{"formula": "a-HfO₂ with an OH site density of 6.7 sites/nm²", "case": "reaction [C5H7O2]* + MoCl5 → Cl* + [C5H7O2]MoCl4* at a full inhibitor layer of acetylacetone (enol) (bound by Hacac + OH* → C5H7O2* + H2O; 3.3 per nm²), 1.19 nm² cell", "xc": "rev-vdW-DF2//r2SCAN+rVV10", "remark": "not checked against measurements; one patch of a glass that a learned potential made", "transition-state energy (relative to the separated reactants) [eV]": 0.72, "reaction energy (from the separated reactants to the adsorbed products) [eV]": 0.18}
{"formula": "bare tungsten(110)", "case": "reaction [C6H5N]H* + Hf(OiPr)4 → [C6H5N]Hf(OiPr)3* + iPrOH (Hf(OiPr)4 = tetraisopropoxohafnium) at a full inhibitor layer of aniline (bound by aniline → C6H6N* + ½ H2; 2.7 per nm²), 1.48 nm² cell", "xc": "optB88-vdW//r2SCAN+rVV10", "remark": "not checked against measurements", "reaction energy (from the separated reactants to the adsorbed products) [eV]": -1.19}